Calculated properties

GGA-PBEsol gives Sc7GaN8 (space group P-6m2) an atomic volume of 12.9 Å^3/atom.
PBE+D3(BJ) predicts that B2NSb (space group Cmm2, No. 35) has a DOS near EF (about ±0.2 eV) of 0.227 states/eV per atom and an average Fermi velocity of 6.479 10⁵ m/s.
HSE06@PBE predicts that ordered Mg0.5Zn0.5Se (space group R3m, No. 160) (-0.75% biaxial strain in the (0001) plane) has a calculated smallest direct gap of 2.798 eV.
GGA-PBEsol gives ordered Ge0.25Si0.75O2 (space group Fmm2, No. 42) an E_form of -2.55 eV/atom.